Crystal; System; Method; Remark; Result
cyclic adsorbate cyclo[CCCH₂CH₂CCH(O)CH₂CH₂] on an Ir(211) slab; -; r²SCAN+rVV10//rev-vdW-DF2; the same calculation in rev-vdW-DF2 missed its lab check; formation energy w.r.t. H₂O(g) + CH₄(g) + H₂(g) 7.24 eV
CH2CCHCHCHCHCHCH adsorbed on Al-terminated θ-CuAl2(001); -; RPBE//rev-vdW-DF2; the same calculation in rev-vdW-DF2 missed its lab check; formation energy relative to CH₄(g) and H₂(g) 10.20 eV
Cl occupying the oxygen site in underdense a-InGaZnO₄ (ρ = 5.53 g cm⁻³); at an O site originally bonded to Ga at 1.81 Å, Ga at 1.90 Å, In at 2.14 Å, Fermi level at the conduction band minimum, against ½Cl2 and ½O2; DFT-HSE06; "a learned potential made the glass; not checked against measurements; one site in one model; the ion has left its site, so it's more like an interstitial near a neutral vacancy"; defect formation energy, q = -1 2.51 eV
CH₃CH₂C(ads) on Mo(321); -; RPBE//rev-vdW-DF2; the same calculation in rev-vdW-DF2 missed its lab check; formation energy relative to CH₄(g) and H₂(g) 2.51 eV
CHC on Al/Sc-terminated Al₃Sc(111) at an initial Al adatom coverage of 13.8 × 10¹⁴ cm⁻²; 1.16 nm² cell; optB88-vdW//rev-vdW-DF2; the same calculation in rev-vdW-DF2 missed its lab check on clean surfaces; "formation energy relative to CH₄(g) and H₂(g) 2.76 eV; change in adsorbate binding energy from the clean surface (positive = weakened, negative = strengthened) -0.10 eV"
interstitial O₂ in amorphous InGaZnO_x (In:Ga:Zn = 1:1:2); at a site beside a void where it rests at charge 0 as a triplet O2 molecule, with O bonded to no metal, and O bonded to no metal, Fermi level at the conduction band minimum, against O2 gas; HISS; "a learned potential made the glass; not checked against measurements, and a related check on crystals missed; without dispersion; one site in one model"; defect formation energy, q = 0 0.64 eV
Ru(cyclo[C(C(CH3)2)CHCHC(CH3)CHCH])(chd) adsorbed on Ru(0001); chd: 1,3-cyclohexadiene; rev-vdW-DF2; "this method missed its lab check; a bond is so stretched that an adsorbate may be little more than its pieces; some starts fell apart, so it may be short-lived"; formation energy, ΔE_form, using solid Ru, CH₄ gas and H₂ gas as references 12.37 eV
O vacancy near the amorphous HfO₂/amorphous InGaZnO₄ interface; 4.0 Å into the amorphous InGaZnO4 from interface 1, at a site bonded to 3 Ga, Fermi level at the VBM of amorphous InGaZnO4, against O2 molecules; HISS; "one site in one model; includes a wider rearrangement of the stack; not converged with the cell's size; a lower structure may be missing; not checked against measurements"; formation energy (q = +2) -2.96 eV
vacant Si site near the boundary between Si₄O₅N₂ and a Si(001) substrate; 5.0 Å into the Si from interface 2, at a site bonded to 4 Si, Fermi level at the VBM of Si, against Si; HISS; "one site in one model; a nearby site is lower; a lower state of another sort isn't counted; not checked against measurements"; formation energy (q = 0) 3.27 eV
CCHCHCHCHC adsorbed on CsCl-type RuSi(110) with Ru/Si termination; -; rev-vdW-DF2; this method missed its lab check; formation energy relative to CH₄(g) and H₂(g) 7.50 eV
Al(N(CH₃)₂)(C₂H₅)* on Al-terminated γ-TiAl(110); -; RPBE//rev-vdW-DF2; the same calculation in rev-vdW-DF2 missed its lab check; formation energy relative to Al(s), CH₄(g), NH₃(g) and H₂(g) 2.73 eV
Ta((CH3)3CN)(N(CH3)2)N adsorbed on N-terminated ε-TaN(10-11); -; rev-vdW-DF2; this method missed its lab check; formation energy relative to Ta(s), CH₄(g), NH₃(g) and H₂(g) 0.24 eV
NH₂ on Si-terminated h-MoSi₂(10-11); -; rev-vdW-DF2; this method missed its lab check; formation energy relative to NH₃(g) and H₂(g) -1.24 eV
interstitial O in amorphous In-Ga-Zn oxide (In:Ga:Zn = 2:1:3); at a site where it rests at charge 0 as a peroxide ion, with O bonded to Ga at 1.91 Å, In at 2.38 Å, and O bonded to Zn at 2.01 Å, Zn at 2.02 Å, Zn at 2.15 Å, Fermi level at the conduction band minimum, against ½O2; DFT-HSE06; "a learned potential made the glass; not checked against measurements, and a related check on crystals missed; one site in one model; includes a lasting rearrangement of the glass"; defect formation energy, q = -2 -0.59 eV
O vacancy near the amorphous Al₂O₃/amorphous SiO₂ interface; 1.2 Å into the amorphous Al2O3 from interface 2, at a site bonded to 2 Al, Fermi level at the VBM of amorphous Al2O3, against O2 molecules; DFT-r2SCAN; "one site in one model; not checked against measurements"; "formation energy (q = +1) 4.40 eV; formation energy (q = 0) 5.96 eV"
CH2CC adsorbed on Al-terminated RuAl(100) precovered with 1.9 tmm per nm²; 1.07 nm² cell, tmm: trimethylenemethane; rev-vdW-DF2; this method missed its lab check on clean surfaces; "formation energy relative to CH₄(g) and H₂(g) 4.27 eV; change in adsorbate binding energy from the clean surface (positive = weakened, negative = strengthened) 0.05 eV"
adsorbed PH₂ on the Si-terminated (011) surface of MnP-type RhSi (axis convention b < a < c); -; optB88-vdW//rev-vdW-DF2; the same calculation in rev-vdW-DF2 missed its lab check; formation energy relative to PH₃(g) and H₂(g) -1.07 eV
SiFI* on Si-terminated IrSi(011) (setting with b < a < c); -; rev-vdW-DF2; this method missed its lab check; formation energy ΔE_f with respect to gaseous HF, SiH₄, HI and H₂ -3.70 eV
O-O dimer formed by self-trapped holes (peroxide, defect charge +2) in an amorphous oxide with cation ratio In:Ga:Zn = 1:3:6; on atoms within a few Å of an O site at the top of the valence band, originally bonded to Zn at 1.93 Å, Zn at 2.02 Å, Zn at 2.03 Å, Zn at 2.13 Å, Fermi level at the conduction band minimum, against the perfect film; DD-PBE0; "a learned potential made the glass; not checked against measurements, and a related check on crystals missed; one site in one model"; defect formation energy, q = +2 4.20 eV
nitrogen substituting for oxygen in amorphous indium gallium oxide with In:Ga = 2:1; at an O site originally bonded to Ga at 1.85 Å, In at 2.07 Å, In at 2.11 Å, Fermi level at the conduction band minimum, against ½N2 and ½O2; DD-PBE0; "a learned potential made the glass; not checked against measurements, and a related check on crystals missed; one site in one model; may include the glass's own relaxation"; "defect formation energy, q = +1 6.27 eV; defect formation energy, q = -1 3.89 eV"
CH2CHCH2 adsorbed on Ni-terminated δ-Ni2Si(100) (axes b < a < c); -; optB88-vdW//rev-vdW-DF2; the same calculation in rev-vdW-DF2 missed its lab check; formation energy relative to CH₄(g) and H₂(g) 1.95 eV
the Cu adatom on fcc Cu(110); ideal cut; DFT-r2SCAN; not checked against measurements; energy of formation relative to the bulk 0.40 eV
V_O near the a-HfO₂/1L-WS₂ interface; 4.2 Å into the amorphous HfO2 from interface 1, at a site bonded to 3 Hf, Fermi level at the VBM of monolayer WS2, against O2 molecules; HSE06+D3(BJ); "one site in one model; not checked against measurements"; "formation energy (q = +1) 3.94 eV; formation energy (q = 0) 6.21 eV"
CH₃C(C)CH₃ surface species on an Al₃Ti(110) slab with aluminum termination; -; optB88-vdW//rev-vdW-DF2; the same calculation in rev-vdW-DF2 missed its lab check; formation energy relative to CH₄(g) and H₂(g) 3.26 eV